DFT results

Q: What does r²SCAN give for Sr6Mg2N (space group Fm-3m)?
A: The number of interstitial electrons per formula unit is 0.45.

Task: estimate the r²SCAN result for RhCu₅Zn₂ (space group Pbam).
Answer: mean atoms-in-molecules (AIM) basin volume for Rh 16.1 Å³, mean atoms-in-molecules (AIM) basin volume for Cu 11.8 Å³ and mean atoms-in-molecules (AIM) basin volume for Zn 11.3 Å³

Q: What does r2SCAN+rVV10 give for Ba₂ZnBi₅ (space group I4mm)?
A: The V/N is 34 Å^3/atom.

Task: estimate the r²SCAN result for Co₄MnS₈ (space group C2/m).
Answer: nearest-neighbour Co–S distance 2.20 angstrom and nearest-neighbour Mn–S distance 2.39 angstrom